Q: What does DFT (r2SCAN) give for interstitial O at the asymmetric 52.2° grain boundary (3 -4 0)/(2 -11 10) (Σ75) in fcc Cu (site ranked 1 of 96 from the most stable by a learned potential, 1.04 solute atoms per nm²) (remark: not checked against measurements; may depend on the cell's size)?
A: The segregation energy, E_seg = E(segregated) − E(most stable site in bulk Cu) is -1.21 eV.